Simulation summary

When Ca2PtGaN (calcium platinum gallium nitride) (space group P4/mmm) is calculated with vdW-DF-cx, the wavenumber of the lowest-lying optical phonon at the Brillouin zone centre (negative if imaginary) is 17.75 cm-1. When Ag6TeO6 (space group R-3) is calculated with GGA-PBEsol, the wavenumber of the lowest-lying optical phonon at the Brillouin zone centre (negative if imaginary) is 50.97 cm-1. When VPtS3Se (space group P3m1) is calculated with rVV10, the wavenumber of the lowest-lying optical phonon at the Brillouin zone centre (negative if imaginary) is 33.16 cm-1. When Mg2InNbO6 (magnesium indium niobium oxide) (space group R3) (cell parameters taken from Mg2LaNbO6) is calculated with r²SCAN, the wavenumber of the lowest-lying optical phonon at the Brillouin zone centre (negative if imaginary) is 149.0 cm-1. We ran r²SCAN on BeZn3Te4 (space group P-43m) (-3% biaxial strain in the (001) plane) and found that its wavenumber of the lowest-lying optical phonon at the Brillouin zone centre (negative if imaginary) is 57.62 cm-1, its average ε∞ is 7.624, its static refractive index n(0) averaged over directions is 2.761 and its birefringence n∥ − n⊥ relative to the optic axis is 0.066. When barium digermanate (BaGe2O5) (space group C2/c) is calculated with rigid-ion Morse (force field), the wavenumber of the lowest-lying optical phonon at the Brillouin zone centre (negative if imaginary) is 54.27 cm-1. We ran HSE12s on the Sc-Nb-Mn compound ScNb2Mn3 (space group P4/mmm) (remark: doubtful: the run may have ended in a false, metastable or unconverged electronic or spin state) and found that its wavenumber of the lowest-lying optical phonon at the Brillouin zone centre (negative if imaginary) is -76.89 cm-1. When Sc2RuCo3 (space group R-3m) is calculated with HSE, the wavenumber of the lowest-lying optical phonon at the Brillouin zone centre (negative if imaginary) is 159.6 cm-1. When Ni3SnN (nickel tin nitride) (space group Pm-3m) ((111) biaxial strain, ε = -1.5%) is calculated with HSE, the wavenumber of the lowest-lying optical phonon at the Brillouin zone centre (negative if imaginary) is 66.36 cm-1. When Ag2CuTaTe4 (silver copper tantalum telluride) (space group P-42m) (P = 1.5 GPa) is calculated with GGA-PBEsol, the wavenumber of the lowest-lying optical phonon at the Brillouin zone centre (negative if imaginary) is 38.83 cm-1, the average ε∞ is 9.047 and the static refractive index n(0) averaged over directions is 3.008. When Rb2NaAuO (space group P4/mmm) is calculated with GGA-PBEsol, the wavenumber of the lowest-lying optical phonon at the Brillouin zone centre (negative if imaginary) is 16.00 cm-1. When MgZnSe2 (space group P-4m2) (+2.25% shear strain between [100] and [001]) is calculated with GGA-PBEsol, the wavenumber of the lowest-lying optical phonon at the Brillouin zone centre (negative if imaginary) is 69.44 cm-1, the orientation-averaged phonon thermal conductivity at room temperature is 12.31 W/(m K), the phonon thermal conductivity perpendicular to the c-axis at room temperature is 13.08 W/(m K), the c-axis phonon thermal conductivity κph at room temperature is 10.76 W/(m K) and the directionally averaged lattice thermal conductivity at room temperature without isotope scattering is 12.90 W/(m K). When BeS2 (beryllium sulfide) (space group Pa-3) is calculated with r²SCAN, the wavenumber of the lowest-lying optical phonon at the Brillouin zone centre (negative if imaginary) is 171.9 cm-1, the average ε∞ is 8.009, the static refractive index n(0) averaged over directions is 2.830 and the birefringence n∥ − n⊥ relative to the optic axis is 0.000. When CaAsPN4 (space group Cc) is calculated with GGA-PBEsol, the wavenumber of the lowest-lying optical phonon at the Brillouin zone centre (negative if imaginary) is 107.1 cm-1, the average ε∞ is 4.914 and the static refractive index n(0) averaged over directions is 2.217. We ran GGA-PBEsol on strontium hafnium selenide (SrHfSe3) (space group P-1) (cell parameters taken from BaHfSe3) (remark: doubtful: differences from other cells or methods may come from unequal k-meshes, smearings or other settings) and found that its wavenumber of the lowest-lying optical phonon at the Brillouin zone centre (negative if imaginary) is -57.38 cm-1. When Hf3ZrSn2 (space group P-4m2) (-1% biaxial strain in the (001) plane) is calculated with GGA-PBEsol, the wavenumber of the lowest-lying optical phonon at the Brillouin zone centre (negative if imaginary) is 63.72 cm-1. When MgLuNO (space group Pmma) is calculated with GGA-PBEsol, the wavenumber of the lowest-lying optical phonon at the Brillouin zone centre (negative if imaginary) is 79.33 cm-1. When AuCuAl2Se4 (gold copper aluminum selenide) (space group I-4) (+1.12% shear, axes [100] and [001]) is calculated with HSE, the wavenumber of the lowest-lying optical phonon at the Brillouin zone centre (negative if imaginary) is 25.36 cm-1. We ran r²SCAN on HfSn3O8 (space group P-4m2) (-1% uniaxial strain along [001]) and found that its wavenumber of the lowest-lying optical phonon at the Brillouin zone centre (negative if imaginary) is 45.52 cm-1, its average ε∞ is 3.781, its static refractive index n(0) averaged over directions is 1.944 and its birefringence n∥ − n⊥ relative to the optic axis is 0.022. When CdZn2HgSeTe3 (space group Cm) ((001) biaxial strain, ε = +2%) is calculated with PET-OMAD-S+D3(BJ) (machine-learned potential), the wavenumber of the lowest-lying optical phonon at the Brillouin zone centre (negative if imaginary) is 20.05 cm-1. We ran r²SCAN on Li2AgBiCl6 (space group R3) and found that its wavenumber of the lowest-lying optical phonon at the Brillouin zone centre (negative if imaginary) is 47.28 cm-1, its average ε∞ is 3.728, its static refractive index n(0) averaged over directions is 1.931 and its birefringence n∥ − n⊥ relative to the optic axis is -0.024. We ran GGA-PBEsol on NiPt3Si8 (nickel platinum silicide) (space group Pm-3m) and found that its wavenumber of the lowest-lying optical phonon at the Brillouin zone centre (negative if imaginary) is 78.93 cm-1. When the Au-Rh compound AuRh (space group P-6m2) is calculated with HSE, the wavenumber of the lowest-lying optical phonon at the Brillouin zone centre (negative if imaginary) is 79.35 cm-1. We ran PET-OMat-S (machine-learned potential) on MgCd3Zn2Se6 (magnesium cadmium zinc selenide) (space group P3m1) ((11-20) biaxial strain, ε = +0.8%) and found that its wavenumber of the lowest-lying optical phonon at the Brillouin zone centre (negative if imaginary) is 24.17 cm-1.